Calculations on the reaction HfCp(NMe2)3 → Hf(C5H5)(NMe2)2* + NMe2* (HfCp(NMe2)3 = (cyclopentadienyl)tris(dimethylamido)hafnium) at a full inhibitor layer of trimethoxy(propyl)silane (bound by Si(nPr)(OMe)3 → SiC6H15O3* + ½ H2; 1.9 per nm²) on Ru(0001) (clean surface) (lateral cell area 1.57 nm², under 10 Pa of gas) with transition-state theory on optB88-vdW//r2SCAN+rVV10 (remark: not checked against measurements; the inhibitors move aside, over an unknown barrier; with estimated vibrations) yield a log10 of the rate constant of the reaction from the adsorbed state in s⁻¹ (250 °C) of -17.6.